DFT results

When a C atom (bonded to 3 H and N) of intact adsorbed MeNH2 on amorphous HfO2 with a surface OH density of 6.7 nm⁻² (coverage = 0.84/nm2) is calculated with r²SCAN ΔSCF on r²SCAN+rVV10 geometries (remark: its lab check passed, but had no case like this; one small patch, and a learned potential made the glass), the core-level C 1s binding energy (from the vacuum level of the adsorbate-free surface, calibrated to one measured line) is 290.83 eV.
We ran PBEsol ΔSCF on r²SCAN+rVV10 geometries on a C atom (in C6H10; bonded to 2 C, and to Si of the surface) of reacted 3-hexyne (turned into C7H13 (with CH3 from the slab, on Si)) on amorphous SiO2 surface with OSiMe3 and OH densities of 2.1 and 2.1 nm⁻², respectively (coverage = 0.69/nm2) (remark: its lab check passed, but had no case like this; one small patch, and a learned potential made the glass; the surface is metastable, as it has a lower form; other products may be lower) and found that its core-level C 1s binding energy (from the vacuum level of the adsorbate-free surface, calibrated to one measured line) is 288.43 eV.